{"compound": "ZnO", "space_group": "P63mc", "system": "hexagonal wurtzite, hydrostatic pressure held at 4 GPa, stretched along [0001], other stresses kept at their hydrostatic values, stress and strain zeroed after pressurization", "method": "r2SCAN", "interatomic distance of the most elongated Zn-O neighbor pair at 22.5% strain in tension [angstrom]": 2.949}